At the optB88-vdW//rev-vdW-DF2 level, the reaction MoOF4* + Si(CH3)3* → MoOF3* + SiF(CH3)3* on Mo(110) (remark: the same calculation in rev-vdW-DF2 missed its lab check; only an estimate, as no saddle converged) shows an activation barrier from the separately adsorbed reactants of 0.53 eV. According to rev-vdW-DF2, the reaction Ru(CH2CHCHCH2)(PhEt)* + O* → Ru(CH2CHCHCH2)* + cyclo[C(CH2CH3)CH(O)CHCHCHCH]* on Ru(10-15) (PhEt: ethylbenzene) (remark: this method missed its lab check; the path may rise further; a much lower path may exist; only an estimate, as no saddle converged) has an activation barrier from the separately adsorbed reactants of 3.12 eV.